Computed values

LAK ΔSCF on r2SCAN geometries predicts that an In atom (neighbours O at 2.04, 2.09, 2.09 and 2.52 Å; H at 1.75 Å; nearest metal Zn at 3.05 Å; 1.75 Å from the defect) at an O vacancy holding two H (charge 0; as two H on metals; the missing O was bonded to 1 In, 1 Ga and 1 Zn; nearest metals Ga at 2.0 Å, Zn at 2.2 Å, In at 2.2 Å, Ga at 3.0 Å and Zn at 3.7 Å) in low-density a-InGaZnO<sub>4</sub> (ρ = 4.75 g/cm³) (remark: not checked against measurements; a learned potential made the glass) has an In 3d core-level binding energy shift relative to the In average in the defect-free film of 0.11 eV.